Calculated properties

| Formula | System | Theory | Remark | Result |
|---|---|---|---|---|
| thermal Ir ALD on Ir(111) using CpIr(CO)2 followed by CH₃OH | doses: 10 Pa for 2 s then 100 Pa for 10 s, with 5 s purges | a mean-field microkinetic model on optB88-vdW//rev-vdW-DF2 (worse than guessing on published processes) | this model missed its lab check; the precursor already loosens a ligand as it lands; the model has no sink for the precursor's carbon, so any that stays limits growth; no growth of Ir, with solid C favoured; that may be false, as this functional puts deposition too far uphill | net Ir growth per cycle (100 °C) 0.00 atoms/nm²; net Ir growth per cycle (200 °C) 0.00 atoms/nm²; net Ir growth per cycle (300 °C) 0.00 atoms/nm²; net Ir growth per cycle (400 °C) 0.00 atoms/nm² |
| thermal ALD of IrSi on Si-terminated IrSi(011) (axes b < a < c) from Ir(C2H4)2Cp, then SiCl4, then H2 | doses: 10 Pa for 2 s then 100 Pa for 10 s then 100 Pa for 10 s, with 5 s purges | a mean-field microkinetic model on r²SCAN+rVV10//rev-vdW-DF2 (worse than guessing on published processes) | this model missed its lab check; growth from the precursor alone may be false; the model has no sink for the precursor's carbon, so any that stays limits growth; no growth of IrSi, with solid C favoured; that may be false, as this functional puts deposition too far uphill | net Ir growth per cycle (100 °C) 0.00 atoms/nm²; net Si growth per cycle (100 °C) 0.00 atoms/nm² |